Calculated properties

[CCSD(T) with measured sublimation enthalpies and rev-vdW-DF2's formation energy of the solid] reaction NiCp(NO)(g) + SiH2Cl2(g) → NiSi(s) + 2/3 CpH(g) + 1/3 C2H2(g) + CO(g) + 1/6 H2(g) + 1/2 N2(g) + 2 HCl(g): ΔH_r at 298 K = -0.68 eV
[CCSD(T) with measured sublimation enthalpies and rev-vdW-DF2's formation energy of the solid] reaction Ni(tmeda)Cl2(g) + 8/3 SiH3CH3(g) → NiSi2(s) + tmeda(g) + 2/3 SiHCl3(g) + 4/3 C2H4(g) + 5 H2(g), tmeda: tetramethylethylenediamine: ΔH_r at 298 K = 0.56 eV
[ωB97M(2) with measured sublimation enthalpies and rev-vdW-DF2's formation energy of the solid] reaction Ti(N(CH3)2)3Cp(g) + 2 SiH3Cl(g) → TiSi2(s) + CpH(g) + 3 CH3NCH2(g) + 3 H2(g) + 2 HCl(g) (remark: the same calculation in ωB97M-V missed its lab check): ΔH_r at 298 K = 4.84 eV
[ωB97M(2) with measured sublimation enthalpies and rev-vdW-DF2's formation energy of the solid] the reaction CoCp2(g) + 3 Al(C2H5)3(g) → CoAl(s) + 2 AlCp(g) + 6 C2H4(g) + 3 C2H6(g) + 3/2 H2(g) (remark: the same calculation in ωB97M-V missed its lab check): ΔH_r at 298 K = 3.92 eV
[ωB97M(2) with measured sublimation enthalpies] overall reaction NiCl2(g) + (1/2) N2H4(g) = Ni(s) + (1/2) N2(g) + 2 HCl(g) (remark: the same calculation in ωB97M-V missed its lab check): ΔH_r at 298 K = -1.51 eV
[ωB97M-V with measured sublimation enthalpies and rev-vdW-DF2's formation energy of the solid] the reaction 5 Ti(CH3)Cl3(g) + 18 SiH3N(CH3)2(g) → Ti5Si3(s) + 18 CH3NCH2(g) + 15 SiH3Cl(g) + 11 H2(g) + 5 CH4(g) (remark: this method missed its lab check): ΔH_r at 298 K = 17.98 eV
[CCSD(T) with measured sublimation enthalpies and rev-vdW-DF2's formation energy of the solid] reaction 9 Cu(P(CH3)3)(acac)(g) + 13 Al(C2H5)3(g) → Cu9Al4(s) + 9 Al(C2H5)2(acac)(g) + 9 P(CH3)3(g) + 21 C2H4(g) + 21/2 H2(g), acac: acetylacetonate: ΔH_r at 298 K = -6.08 eV
[CCSD(T) with measured sublimation enthalpies and rev-vdW-DF2's formation energy of the solid] reaction 2 NiCp(NO)(g) + 2 SiHCl3(g) + H2(g) → Ni2Si(s) + SiCl4(g) + 2 CpH(g) + 2 NO(g) + 2 HCl(g): ΔH_r at 298 K = 1.39 eV
[ωB97M-V with measured sublimation enthalpies] the reaction W(C6H6)2(g) + 12 O3(g) → W(s) + C6H6(g) + 6 CO2(g) + 3 H2(g) + 12 O2(g) (remark: this method missed its lab check): ΔH_r at 298 K = -50.26 eV
[ωB97M(2) with measured sublimation enthalpies and rev-vdW-DF2's formation energy of the solid] reaction 1/2 [ScI3]2(g) + 6 SiH2I2(g) → ScSi(s) + 5 SiHI3(g) + 7/2 H2(g) (remark: the same calculation in ωB97M-V missed its lab check): ΔH_r at 298 K = 1.06 eV
[ωB97M(2) with measured sublimation enthalpies and rev-vdW-DF2's formation energy of the solid] reaction Cu(hfac)(cod)(g) + 7/6 [AlH(CH3)2]3(g) → CuAl2(s) + Al(hfac)(CH3)2(g) + 1/2 Al(CH3)3(g) + cod(g) + 7/2 CH4(g), cod: 1,5-cyclooctadiene, hfac: hexafluoroacetylacetonate (remark: the same calculation in ωB97M-V missed its lab check): ΔH_r at 298 K = -2.68 eV
[ωB97M-V with measured sublimation enthalpies] reaction Rh(EtCp)(chd)(g) + 17/2 H2(g) → Rh(s) + C6H6(g) + 7 CH4(g), chd: 1,3-cyclohexadiene (remark: this method missed its lab check): ΔH_r at 298 K = -7.20 eV
[ωB97M(2) with measured sublimation enthalpies] reaction Ru(acac)3(g) + 1/2 H2(g) → Ru(s) + Hacac(g) + 2 CH2CO(g) + 5/2 C2H4(g) + CO2(g), Hacac: acetylacetone (enol), acac: acetylacetonate (remark: the same calculation in ωB97M-V missed its lab check): ΔH_r at 298 K = 3.49 eV
[ωB97M(2) with measured sublimation enthalpies] reaction Pt(MeCp)(CH3)3(g) + 9 H2O(g) → Pt(s) + 9 CO(g) + 17 H2(g) (remark: the same calculation in ωB97M-V missed its lab check): ΔH_r at 298 K = 10.54 eV
[ωB97M-V with measured sublimation enthalpies and rev-vdW-DF2's formation energy of the solid] reaction Cu(hfac)2(g) + 3 AlH3(N(CH3)3)(g) → CuAl(s) + 2 AlH2(hfac)(g) + 3 N(CH3)3(g) + 5/2 H2(g), hfac: hexafluoroacetylacetonate (remark: this method missed its lab check): ΔH_r at 298 K = -2.99 eV
[CCSD(T) with measured sublimation enthalpies] reaction 3 MoO2Cl2(g) + 4 NH3(g) → Mo(s) + 2 MoOCl3(g) + 2 H2(g) + 2 N2(g) + 4 H2O(g): ΔH_r at 298 K = 1.30 eV